DFT results

r2SCAN gives an O atom (bonded to 2 In and 2 Zn; 3.92 Å from the defect) at an O vacancy with one H 3.8 Å away (charge -1; as H on metal; the missing O was bonded to 1 In, 1 Ga and 2 Zn; the metals nearest to the vacant site are Zn at 1.6 Å, In at 1.6 Å, Zn at 2.1 Å, Zn at 2.4 Å and Ga at 2.9 Å) in a-In–Ga–Zn–O with cation ratio In:Ga:Zn = 1:1:4 (remark: not checked against measurements; a learned potential made the glass; it may ionize in a larger cell; metals trap two of the electrons, and in HSE06 such forms are almost never as stable as charge +1; without the cell's charged background, about 0.2 eV higher per unit of positive charge; with the core hole its sign may differ) an initial-state O 1s core-level binding energy shift relative to the O average in the defect-free film of -0.37 eV and a defect-induced initial-state shift in the O 1s binding energy of the same atom of -0.01 eV.

RPBE on rescaled r²SCAN geometries predicts that I trapped at a vacancy of Ti in TiSi [Pnma] (I next to 6 Si and 4 Ti, host Si displaced off the lattice sites) (remark: not checked against measurements; the lowest interstitial has a host atom off its site, which may take a high barrier to reach; in the undisturbed crystal it would dissolve less, bind to vacancies much more strongly and perhaps move faster; the small cell strains the interstitial, raising its energy) has a binding energy of interstitial iodine to the vacancy excluding ZPE (positive for attraction) of 5.06 eV and an I–vacancy binding energy (relative to interstitial I, positive for attraction, with r2SCAN ZPE correction) of 5.06 eV.

HSE06+D3(BJ) gives a V_O–S complex near the a-SiO2/1L-MoS2 interface (depth in a-SiO2 = 1.8 Å, relative to interface 1) (remark: one site in one model; not checked against measurements) a S binding energy at fixed charge state q = 0 (free-atom reference, positive = bound) of 5.79 eV, a binding energy of S relative to the free atom (positive = bound), Fermi energy at the gap centre of monolayer MoS2 of 5.79 eV and a S binding energy vs. the free atom, positive when bound, EF at the 1L-MoS2 CBM of 5.79 eV.

ωB97M-V/C-PCM//B3LYP-D4 gives the aqueous oxidation of the Si-H bond of SiH2(NH2)-H (a cluster model of hydrogen-rich nitride or polysilazane) by peracetic acid (with 3 extra water molecules treated explicitly, 1 mol L⁻¹ etchant, oxidation via a multistep mechanism) (remark: this method missed its lab check; the change with temperature is unreliable; probably overstates the barrier, as another protonated group would leave first) a base-10 logarithm of the per-bond Eyring rate in s⁻¹ at 80 °C and an etchant concentration of 1 mol L⁻¹ of 2.2.

LAK on r²SCAN geometries gives a Ga atom (bonded to 4 O at 1.79 to 1.87 Å) in amorphous In-Ga-Zn oxide (In:Ga:Zn = 3:1:1) (defect-free, quenched sample 8) (remark: such values missed their lab check; a learned potential made the glass) a ⁷¹Ga quadrupole coupling C_Q (eQV_zz/h) of 12.7 MHz.

optB88-vdW//rev-vdW-DF2 predicts that SiH2I2* on CsCl-structured RuSi(110), Ru/Si-terminated, precovered with 12.3 O nm⁻² (surface cell area 0.97 nm²) (remark: the same calculation in rev-vdW-DF2 missed its lab check on clean surfaces; the surface itself rearranges; the layer rearranges into a lower form than its reference; it may split as it lands; the search may have missed a lower arrangement of the layer; may include a further rebuilding of the surface; it binds differently on the clean surface) has a shift in adsorption energy vs. the clean surface (positive if weaker) of 0.95 eV.

HSE06 on r²SCAN geometries predicts that an O atom (bonded to 2 In and 2 Zn; 2.87 Å from the defect) at an O vacancy holding two H (charge 0; as two H on metals; the missing O was bonded to 2 Ga and 1 Zn; nearest metals Zn at 1.7 Å, Ga at 1.9 Å, Ga at 2.1 Å, Ga at 3.1 Å and Zn at 3.3 Å) in a-In–Ga–Zn–O with cation ratio In:Ga:Zn = 1:2:1 (remark: such values missed their lab check; a learned potential made the glass) has a C_Q(¹⁷O) of 4.28 MHz.

r²SCAN+rVV10//rev-vdW-DF2 predicts that the reaction 22/7 Mo5Si3(s) + Mo(C6H6)2(g) → 33/7 MoSi2(s) + 12 MoC(s) + 6 H2(g) (remark: this method missed its lab check, putting depositions too far uphill) has a reaction energy from total electronic energies of -3.21 eV, a ΔG_rxn (200 °C, each gas at 1 bar) of -6.88 eV, a ΔG_rxn (300 °C, each gas at 1 bar) of -7.31 eV and a ΔG_rxn (400 °C, each gas at 1 bar) of -7.78 eV.

optB88-vdW on rev-vdW-DF2 geometries gives an ordered monolayer of the sulfonic acid C6H6O3S (R-SO3H → RSO3* + ½ H2, R = phenyl) on bare Al(111) (3.63 molecules per nm², 1 per cell) (remark: not checked against measurements; noisy by about 0.05 eV) a work function of the surface without the monolayer of 4.23 eV.

optB86b-vdW on r²SCAN geometries predicts that Fe at an interstitial site (Fe_i) in tantalum aluminum carbide (Ta2AlC) [P63/mmc, #194] (remark: not checked against measurements) has a solution energy of Fe relative to bulk Fe of 1.51 eV.

rev-vdW-DF2//r²SCAN+rVV10 predicts that the etch step *GaCl2 + *N + HF(g) + HF(g) → *GaCl2-F + *N-H + HF(g), where F is shared with Ga and Ga (HF splitting its H-F bond over GaCl2 and N, with a second HF as the proton's relay) on GaN(0001) with 0.75 ML Cl (relative to top-layer Ga) (1.05 nm² surface cell) (remark: not checked against measurements; a higher saddle may lie on the way; other bonds change too; the polar slab has an unscreened field; the product isn't quite the equation's; the saddle covers only a later part of the step; the saddle covers only part of the step) has a reverse activation barrier relative to an intermediate of 0.72 eV.

DD-RSH-CAM gives a Re-for-Sr substitution (ReSr) in cubic perovskite SrTiO3 a shortest Re–O bond length, q = +5 of 1.66 Å, a Δr(Re) from the lattice site, q = +5 of 0.87 Å, a shortest Re–O bond length, q = +4 of 1.66 Å, a Δr(Re) from the lattice site, q = +4 of 0.83 Å, a shortest Re–O bond length, q = +2 of 1.90 Å and a Δr(Re) from the lattice site, q = +2 of 1.00 Å.